When a Ge vacancy near the interface of pseudomorphic Si on Si0.75Ge0.25(001) (7.5 Å deep in Si$_{0.75}$Ge$_{0.25}$ from interface 1, site coordinated by 2 Ge and 2 Si) is calculated with TASK (remark: one site in one model; shallow levels aren't counted; a nearby site is lower; a lower state of another sort isn't counted; includes a wider rearrangement of the stack), the q(E$_F$ = E$_{VBM}$), Si$_{0.75}$Ge$_{0.25}$ is 0.00 e and the stable charge state at the CBM of Si$_{0.75}$Ge$_{0.25}$ is -2 e.